Calculated properties

We ran PBEsol ΔSCF on HSE06 geometries on a Si atom (bonded to 3 O at 1.64 to 1.66 Å and 1 Si at 2.49 Å; 1.3 Å from the defect's centre; 4.6 Å into the amorphous SiO2 from the interface at the C face (000-1) of 4H-SiC) at an O vacancy (charge 0; 4.3 Å into the amorphous SiO2 from the interface at the C face (000-1) of 4H-SiC) in a stack of SiO$_2$/4H-SiC (polar faces) (remark: atoms' shifts narrowly missed their lab check; one small model of the interface; the frozen core made Si's shifts 12% too large in test molecules) and found that its XPS binding-energy shift of Si 2p from the same atom's defect-free value is -0.67 eV, its initial-state term of ΔE$_B$(Si 2p) relative to the same atom in the defect-free model is -0.11 eV and its core-hole screening contribution to the Si 2p shift with respect to the same atom in the absence of the defect is -0.56 eV.
When a Si atom (bonded to 1 O at 1.66 Å and 3 Si at 2.32 to 2.35 Å; 4.3 Å from the defect's centre; 1.1 Å into the Si from the interface) at interstitial H (charge -1; 2.6 Å into the Si from the interface) in a stack of SiO$_2$/Si(110) stack is calculated with r2SCAN ΔSCF on HSE06 geometries (remark: atoms' shifts narrowly missed their lab check; one small model of the interface; the frozen core made Si's shifts 12% too large in test molecules), the XPS binding-energy shift of Si 2p from the same atom's defect-free value is -0.45 eV.